Computed values

With RPBE, we obtain for cluster of 5 Pt atoms on Ru(0001) (not reacted with the substrate) (remark: the same calculation in r2SCAN+rVV10 missed its lab check; a larger cell may hold a lower, longer shape) an energy of the heaped or upright form less the flat-lying form of 1.04 eV.

With r2SCAN+rVV10, we obtain for an Ag_2 cluster adsorbed on the α-cristobalite SiO2(101) surface at a coverage of 4.9 single silanols/nm² (not reacted with the substrate) (remark: this method missed its lab check; the flat form isn't level) an energy of the heaped or upright form less the flat-lying form of -0.01 eV.

Calculations on W_4/TiN(100) (clean surface) (not reacted with the substrate) with r2SCAN+rVV10 (remark: this method missed its lab check; the program warned about an electronic state) yield an energy of the heaped or upright form less the flat-lying form of 2.22 eV.

Calculations on W_4/ML-WS2 (ML = monolayer) (not reacted with the substrate) with HSE06+D3(BJ)//r2SCAN+rVV10 (remark: the same calculation in r2SCAN+rVV10 missed its lab check; rests on an intact structure that is metastable against reacting with the surface) yield an energy of the heaped or upright form less the flat-lying form of -1.00 eV.

With PBEsol, we obtain for Bi2/H-Si(111), with one H on every top Si atom (not reacted with the substrate) (remark: the same calculation in r2SCAN+rVV10 missed its lab check) an energy of the heaped or upright form less the flat-lying form of 0.03 eV.

With r2SCAN+rVV10, we obtain for a 6-atom Bi cluster on bare cubic TaN(100), distorted (unreacted with the surface) (remark: this method missed its lab check; a larger cell may hold a lower, longer shape; the slab's magnetism may be an artefact; a soft, vacancy-free slab, unlike the real crystal) an energy of the heaped or upright form less the flat-lying form of 0.95 eV.

With PBEsol, we obtain for W_6/ML-MoS2 (ML = monolayer) (not reacted with the substrate) (remark: the same calculation in r2SCAN+rVV10 missed its lab check; rests on an intact structure that is metastable against reacting with the surface) an energy of the heaped or upright form less the flat-lying form of -3.60 eV.

Calculations on Cu_n (n = 3) on a fluorinated α-Al2O3(0001) slab with 15.3 bridging F per nm² (not reacted with the substrate) with PBEsol (remark: the same calculation in r2SCAN+rVV10 missed its lab check) yield an energy of the heaped or upright form less the flat-lying form of -0.17 eV.

With RPBE, we obtain for cluster of 5 W atoms on Cu(111) (not reacted with the substrate) (remark: the same calculation in r2SCAN+rVV10 missed its lab check) an energy of the heaped or upright form less the flat-lying form of -0.85 eV.

Calculations on a 5-atom Ir cluster on monolayer WSe2 (unreacted with the surface) with r2SCAN+rVV10 (remark: this method missed its lab check) yield an energy of the heaped or upright form less the flat-lying form of -1.75 eV.

Calculations on a 4-atom Cu cluster on Al(111) (unreacted with the surface) with r2SCAN+rVV10 (remark: this method missed its lab check) yield an energy of the heaped or upright form less the flat-lying form of 0.85 eV.

Calculations on a 5-atom Cu cluster on hydroxylated monoclinic HfO2(-111), with 2.3 terminal OH and 2.3 bridging OH per nm² (not reacted with the substrate) with r2SCAN+rVV10 (remark: this method missed its lab check; the flat form isn't level) yield an energy of the heaped or upright form less the flat-lying form of 0.31 eV.

Calculations on W_5/ML-MoSe2 (ML = monolayer) (not reacted with the substrate) with rev-vdW-DF2 (remark: the same calculation in r2SCAN+rVV10 missed its lab check) yield an energy of the heaped or upright form less the flat-lying form of -2.36 eV.

Calculations on cluster of 4 Mo atoms on W(110) (not reacted with the substrate) with PBEsol (remark: the same calculation in r2SCAN+rVV10 missed its lab check) yield an energy of the heaped or upright form less the flat-lying form of 2.45 eV.

With r2SCAN+rVV10, we obtain for Ru_6/GaN(10-10) (clean surface) (not reacted with the substrate) (remark: this method missed its lab check; a larger cell may hold a lower, longer shape; the flat form isn't level) an energy of the heaped or upright form less the flat-lying form of 0.37 eV.